First-principles data

[TASK on r²SCAN geometries] GaN (P63mc) with Ge on 6.25% of the N sites (2.7×10²¹ cm⁻³), periodic array of neutral dopants, at the undoped r2SCAN lattice, no spin-orbit coupling (remark: not checked against measurements; the valence band edge is ill-defined): theoretical mean energy of the lowest majority-spin Ge p level in the gap (above the valence band edge) = 0.480 eV, theoretical bottom of the lowest majority-spin Ge p level in the gap (above the valence band edge) = -0.170 eV, theoretical top of the lowest majority-spin Ge p level in the gap (above the valence band edge) = 0.880 eV, filling of the lowest majority-spin Ge p level in the gap = 100 %, share on Ge of the lowest majority-spin Ge p level in the gap = 30 %